r2SCAN+rVV10 gives Li/Zr co-doped zinc-blende GaN (4.17% Li and 8.33% Zr, as fractions of cation sites) (unstressed, disorder represented by a single Ga₄₂Zr₄Li₂N₄₈ quasirandom cell) (remark: not checked against measurements) a total energy difference with respect to the wurtzite phase of 50.1 meV per formula unit.
r2SCAN meta-GGA gives zinc blende Ga0.75Sc0.25N with Lu on 2.08% of the cation sites (stress-free, one quasi-random Ga35Sc12LuN48 cell) (remark: not checked against measurements) a total energy difference with respect to the wurtzite phase of 56.8 meV per formula unit.
r2SCAN meta-GGA gives cubic zinc-blende Al₀.₇₅Sc₀.₂₅N with Si substituted on 6.25% of the cation sites and 2.08% of the cation sites left vacant for charge compensation (unstressed, disorder represented by a single Al₃₂Sc₁₂Si₃N₄₈ quasirandom cell) (remark: not checked against measurements) a total energy difference with respect to the wurtzite phase of 90.5 meV per formula unit.
r2SCAN meta-GGA predicts that layered hexagonal (held flat) GaN with Dy on 16.7% of the cation sites (stress-free, one quasi-random Ga40Dy8N48 cell) (remark: not checked against measurements) has a total energy difference with respect to the wurtzite phase of 372.4 meV per formula unit.
HSE06 on r2SCAN+rVV10 geometries predicts that rs-Al₀.₆₇Sc₀.₃₃N with 8.33 cation% B (unstressed, disorder represented by a single Al₂₈Sc₁₆B₄N₄₈ quasirandom cell) (remark: the same calculation in r2SCAN+rVV10 missed its lab check) has a total energy difference with respect to the wurtzite phase of 171.3 meV per formula unit.
DFT-LDA predicts that magnesium and hafnium co-doped AlN, rocksalt phase, at 12.5% and 12.5% of the cation sites, respectively (unstressed, disorder represented by a single Al₃₆Mg₆Hf₆N₄₈ quasirandom cell) (remark: the same calculation in r2SCAN+rVV10 missed its lab check) has a total energy difference with respect to the wurtzite phase of 60.6 meV per formula unit.
DFT-LDA predicts that layered hexagonal (held flat) GaN with Ca on 8.33% of the cation sites and Zr on 8.33% of the cation sites (stress-free, one quasi-random Ga40Ca4Zr4N48 cell) (remark: not checked against measurements) has a total energy difference with respect to the wurtzite phase of 324.8 meV per formula unit.
r2SCAN+rVV10 predicts that Ca-Zr co-doped h-BN-like GaN (16.7% Ca, 16.7% Zr of cation sites), constrained to be planar (unstressed, disorder represented by a single Ga₃₂Ca₈Zr₈N₄₈ quasirandom cell) (remark: not checked against measurements) has a total energy difference with respect to the wurtzite phase of 235.5 meV per formula unit.
DFT-LDA gives zincblende Al₀.₆₇Sc₀.₃₃N with 50% Ga cation substitution (unstressed, disorder represented by a single Ga₂₄Sc₁₆Al₈N₄₈ quasirandom cell) (remark: not checked against measurements) a total energy difference with respect to the wurtzite phase of 64.5 meV per formula unit.
r2SCAN meta-GGA predicts that rs-ZnO with 8.33 cation% Mg (unstressed, disorder represented by a single Zn₄₄Mg₄O₄₈ quasirandom cell) (remark: the same calculation in r2SCAN+rVV10 missed its lab check) has a total energy difference with respect to the wurtzite phase of 171.4 meV per formula unit.
DFT (PBEsol) predicts that zincblende GaN with 16.7% Lu cation substitution (unstressed, disorder represented by a single Ga₄₀Lu₈N₄₈ quasirandom cell) (remark: not checked against measurements) has a total energy difference with respect to the wurtzite phase of 34.6 meV per formula unit.
r2SCAN+rVV10 predicts that zinc blende ZnO with Mg on 25% of the cation sites (stress-free, one quasi-random Zn36Mg12O48 cell) (remark: not checked against measurements) has a total energy difference with respect to the wurtzite phase of 24.1 meV per formula unit.
DFT (PBEsol) predicts that magnesium and hafnium co-doped GaN, rocksalt phase, at 16.7% and 16.7% of the cation sites, respectively (unstressed, disorder represented by a single Ga₃₂Mg₈Hf₈N₄₈ quasirandom cell) (remark: the same calculation in r2SCAN+rVV10 missed its lab check) has a total energy difference with respect to the wurtzite phase of 370.4 meV per formula unit.
r2SCAN meta-GGA predicts that rs-AlN with 41.7 cation% In (unstressed, disorder represented by a single Al₂₈In₂₀N₄₈ quasirandom cell) (remark: the same calculation in r2SCAN+rVV10 missed its lab check) has a total energy difference with respect to the wurtzite phase of 583.1 meV per formula unit.
r2SCAN+rVV10 predicts that h-BN-like AlN constrained to flat layers with 25% cation-site B forming continuous columns along [0001] (Al₃₆B₁₂N₄₈ supercell, cell shape and volume relaxed to zero stress) (remark: not checked against measurements) has a total energy difference with respect to the wurtzite phase of 467.4 meV per formula unit.
HSE06 on r2SCAN+rVV10 geometries predicts that AlN in the sodium chloride structure with Zn occupying 18.8% of the cation positions and 6.25% of the N positions left vacant to balance the charge (unstressed, disorder represented by a single Al₃₉Zn₉N₄₅ quasirandom cell) (remark: the same calculation in r2SCAN+rVV10 missed its lab check) has a total energy difference with respect to the wurtzite phase of 302.6 meV per formula unit.
DFT (PBEsol) gives zincblende Al₀.₈₃Sc₀.₁₇N with 2.08% Gd cation substitution (unstressed, disorder represented by a single Al₃₉Sc₈GdN₄₈ quasirandom cell) (remark: not checked against measurements) a total energy difference with respect to the wurtzite phase of 70.9 meV per formula unit.
r2SCAN meta-GGA gives planar-constrained hexagonal h-ZnO with 4.17% of the cations replaced by Cd (unstressed, disorder represented by a single Zn₄₆Cd₂O₄₈ quasirandom cell) (remark: not checked against measurements) a total energy difference with respect to the wurtzite phase of 118.1 meV per formula unit.
DFT (PBEsol) gives zincblende Ga₀.₇₅Sc₀.₂₅N with 8.33% Y cation substitution (unstressed, disorder represented by a single Ga₃₂Sc₁₂Y₄N₄₈ quasirandom cell) (remark: not checked against measurements) a total energy difference with respect to the wurtzite phase of 64.4 meV per formula unit.
r2SCAN meta-GGA gives zincblende GaN with 16.7% In cation substitution (unstressed, disorder represented by a single Ga₄₀In₈N₄₈ quasirandom cell) (remark: not checked against measurements) a total energy difference with respect to the wurtzite phase of 15.5 meV per formula unit.
HSE06 on r2SCAN+rVV10 geometries gives GaN constrained to the flat-layered hexagonal structure with Sc (33.3% of total cations) segregated to every second cation layer along [0001] (Ga₃₂Sc₁₆N₄₈ supercell, cell shape and volume relaxed to zero stress) (remark: not checked against measurements) a total energy difference with respect to the wurtzite phase of 223.0 meV per formula unit.
DFT (PBEsol) predicts that AlN:B (layered hexagonal, planarity enforced, 8.33% of cation sites, adjacent (0001) planes filled sequentially) (Al₄₄B₄N₄₈ supercell, cell shape and volume relaxed to zero stress) (remark: not checked against measurements) has a total energy difference with respect to the wurtzite phase of 255.3 meV per formula unit.
DFT-LDA predicts that rock salt Al0.83Sc0.17N with compensating vacancies on 2.08% of the cation sites and compensating vacancies on 2.08% of the N sites (unstressed, disorder represented by a single Al₃₉Sc₈N₄₇ quasirandom cell) (remark: the same calculation in r2SCAN+rVV10 missed its lab check) has a total energy difference with respect to the wurtzite phase of 54.1 meV per formula unit.
r2SCAN meta-GGA predicts that Ca/Si co-doped zinc-blende AlN (4.17% Ca and 4.17% Si, as fractions of cation sites) (unstressed, disorder represented by a single Al₄₄Ca₂Si₂N₄₈ quasirandom cell) (remark: not checked against measurements) has a total energy difference with respect to the wurtzite phase of 63.8 meV per formula unit.